Computed values

## Si at the Σ7 (321)[-111] symmetric tilt grain boundary in fcc Rh, one solute atom per 0.81 nm²
RPBE results
remark: the same calculation in r2SCAN missed its lab check
energy change on moving the solute from a substitutional site in bulk Rh to the most stable segregation site: -0.85 eV